Computed values

Formula	Space group	Case	Theory	Result	experimental value
dimagnesium silicate (Mg<sub>2</sub>SiO<sub>4</sub>)	Cmc2<sub>1</sub>, no. 36	-	hybrid DFT (HSE06)	computed bandgap 6.8 eV	Mg2SiO4 (forsterite, Pnma): band gap = 8.4 eV (single crystal)
cubic germanium(II) telluride	-	-	r²SCAN+rVV10	mass density 6.33 g/cm³; energy above the lowest-energy combination of other phases 49 meV atom⁻¹; E<sub>coh</sub> per atom 3.30 eV per atom	density = 6.19 g/cm³ (β, cubic); GeTe (R3m): cohesive energy = 589 kJ/mol (heats of formation)
pyrochlore Lu<sub>2</sub>O<sub>7</sub>V<sub>2</sub>	-	-	r²SCAN+U	heat of formation -3.2 eV per atom	-
BaGe<sub>3</sub>Ni	I4mm, no. 107	temperature: 1600, phases: melt	DFT (r2SCAN)	liquid density at 1600 K from ab initio molecular dynamics 5.10 g/cm³; average diffusion constant of atoms in the liquid at T = 1600 K by ab initio MD 4.1 10⁻⁵ cm²/s; AIMD DOS at E<sub>F</sub> of the melt at 1600 K 0.53 per eV and atom	-
Hg<sub>2</sub>P<sub>2</sub>O<sub>7</sub>·2H<sub>2</sub>O	P-1, no. 2	-	r²SCAN+rVV10	shear modulus μ 20 GPa; modulus of elasticity in tension 53 GPa	-
BaMnPbS<sub>4</sub>	Fdd2, no. 43	-	PBEsol+DMFT at 600 K	relative spectral weight of the magnetic ions at the poorer edge of that gap 3 %	-
β′-Mg<sub>9</sub>Si<sub>5</sub>	-	(10-13) facet	DFT (r2SCAN)	γ<sub>surf</sub> 0.9 J m⁻²	-
AsIZn<sub>2</sub>	I-42d, no. 122	-	the relaxation of a second structure type (r²SCAN)	DFT band gap change on transformation to the α-NaFeO<sub>2</sub>-type structure -1.81 eV; relative volume change on going to the α-NaFeO<sub>2</sub>-type phase -17.9 %	-
AlH<sub>6</sub>La	R-3m, no. 166	-	DFT (r2SCAN)	computed bandgap 3.0 eV	-
α′-NaO<sub>5</sub>V<sub>2</sub>	-	-	DFT (r2SCAN)	bulk modulus B<sub>0</sub> 59 GPa	-
AsCd<sub>2</sub>P<sub>3</sub>Si<sub>2</sub>	C2, no. 5	(11-1) facet	DFT (r2SCAN)	γ<sub>surf</sub> 0.8 J m⁻²	-
Cu<sub>2</sub>Se<sub>2</sub>SiTe<sub>2</sub>Zn	C2, no. 5	-	r²SCAN+rVV10	heat of formation -0.3 eV per atom	-